First-principles data

When Zn substituting for Na (site 2 of 2) in Na3LiI4 (Cmmm) (1 in 12) is calculated with HSE, the calculated maximum gap around the Fermi energy is 2.192 eV, the calculated energy gap between occupied and unoccupied states is 0.866 eV, the total magnetization of the cell is 1 μB and the highest spin moment of any atom is 0.528 μB.

We ran MS-PBEl on the (100) surface of SrLaSi4 (I-4m2) (6.6 Å film) and found that its work function is 3.28 eV.

When the ordered Mg0.5Cd0.5Te (010) surface (C2/m) (d_slab = 10.5 Å) is calculated with MS-B86bl (remark: doubtful), the mean density of states in a window of roughly ±0.2 eV centred on EF is 0.222 states/eV per atom.

We ran HSE on a neutral H interstitial in Co5Se8 (I-4m2) (26-atom cell) and found that its mean density of states in a window of roughly ±0.4 eV centred on EF is 0.281 states/eV per atom.